First-principles data

[HSE06] Zr3SiO8 [I-42m], point defect V_Zr, Wyckoff 4d, x = 0, y = 0.5, z = 0.25: (+1/0) charge transition level above the VBM = 1.54 eV, (+1/0) charge transition level below the CBM = 4.12 eV, (0/-1) charge transition level above the VBM = 1.57 eV, (0/-1) charge transition level below the CBM = 4.08 eV, (-1/-4) charge transition level above the VBM = 1.78 eV, (-1/-4) charge transition level below the CBM = 3.88 eV
[HSE06] ordered Mg0.2Cd0.8Se [I-4], point defect V_Se, direct coordinates 0 0.5 0.25, Wyckoff symbol 2c (remark: further charges may be stable): (+2/0) charge transition level above the VBM = 1.31 eV, (+2/0) charge transition level below the CBM = 0.63 eV
[DD-RSH-CAM] AlN [P4_2/mnm], point defect Mg_Al (remark: further charges may be stable): (0/-1) charge transition level above the VBM = 1.45 eV, (0/-1) charge transition level below the CBM = 4.68 eV [lab value: AlN (phase not stated): defect level above the valence band 0.5 eV (for Mg, 10 K, acceptor, approximate, photoluminescence); AlN (wurtzite, P63mc): defect level above the valence band 0.51 eV (for Mg, acceptor)]
[r2SCAN+rVV10 with HSE06 band edges] PtO2 [P6_3mc], point defect Cu_i (remark: further charges may be stable): free-to-bound emission linewidth at 300 K (hole capture in charge state 0) = 0.48 eV
[HSE06] Sr3B2S6 [C2/c], B vacancy: (+1/-1) charge transition level above the VBM = 1.65 eV, (+1/-1) charge transition level below the CBM = 1.65 eV, (-1/-3) charge transition level above the VBM = 2.59 eV, (-1/-3) charge transition level below the CBM = 0.71 eV
[r2SCAN] SrGa2Sb2O7(10-14) slab [R32], terminated by O over Ga, O and SbO: surface energy γ = 0.79 J/m^2
[r2SCAN] ordered Hf0.5Zr0.5O2 [Pc], nearest-neighbor Y_Zr–Ta_Hf pair, ordered arrangement of the alloy atoms (remark: some electrons of Ta_Hf–Y_Zr(-4) may be the host's own; some electrons of Ta_Hf–Y_Zr(-5) may be the host's own; Ta_Hf–Y_Zr(-5) may not be converged): (-4/-5) charge transition level above the VBM = 4.71 eV
[r2SCAN with HSE06 band edges] Tb3ONSe2 [C2/m], point defect V_N (remark: further charges may be stable): free-to-bound emission linewidth at 300 K (hole capture in charge state +1) = 0.35 eV